At the RPBE + transition-state theory with a kT/h prefactor level, Si dangling bond back-bonded to two Si and one O near the HfO2/Si(001) interface (0.6 Å into the Si from interface 2, the lower (001) face of Si against HfO2, total charge 0, reaction: Si• + H2 → Si-H + H) (remark: one path at one site in one model; the released atom ends up bonded, not free; the same calculation in HSE06 missed its lab check) shows a log₁₀ of the forward reaction rate (s⁻¹) including zero-point energy at 125 °C of 5.8, a log₁₀ of the forward reaction rate (s⁻¹) including zero-point energy at 400 °C of 8.9, a base-10 logarithm of the reverse rate constant (s⁻¹) including zero-point energy at 125 °C of 4.6 and a base-10 logarithm of the reverse rate constant (s⁻¹) including zero-point energy at 400 °C of 8.2. According to GGA-PBEsol, zincblende GaN with 16.7% Nd cation substitution (zero external stress, random alloy modelled by one Ga40Nd8N48 SQS) (remark: not checked against measurements) has a unit-cell dimension a of 4.647 angstrom. At the r2SCAN+rVV10 level, an unsupported (001) nanosheet comprising 6 cationic layers of m-ZrO2 (P21/c) (2 O replaced by 2 F apiece on each surface per 27 Å² cell) (remark: not checked against measurements) shows an ECoN in cation layer 1 from the surface (mean of both sides) of 6.6, an ECoN in cation layer 2 from the surface (mean of both sides) of 6.8 and an ECoN in cation layer 3 from the surface (mean of both sides) of 6.8. At the scalar-relativistic PBE0 level, a single gas-phase pair of neutral Ne and Lu atoms (lowest state found, impact parameter b = 0, vs. Ecm) (remark: not checked against measurements) shows a r_min(E = 1 eV) of 2.077 angstrom, a r_min(E = 3 eV) of 1.758 angstrom, a r_min(E = 10 eV) of 1.472 angstrom, a r_min(E = 30 eV) of 1.218 angstrom, a r_min(E = 100 eV) of 0.934 angstrom and a r_min(E = 300 eV) of 0.710 angstrom.